Lu$_{4}$Ni$_{13}$C$_{4}$ [Cmmm] (relaxed using the r2SCAN functional, c the shortest axis and b the longest) was studied in LAK, where its resistivity–mean free path product for transport along a, constant-λ approximation equals 26.8 ×10⁻¹⁶ Ω m², its resistivity–mean free path product for transport along b, constant-λ approximation equals 20.4 ×10⁻¹⁶ Ω m², its c-axis ρ₀λ figure of merit in the constant-mean-free-path approximation equals 29.4 ×10⁻¹⁶ Ω m² and its ρλ product (constant mean free path, from the direction-averaged conductivity) equals 24.9 ×10⁻¹⁶ Ω m².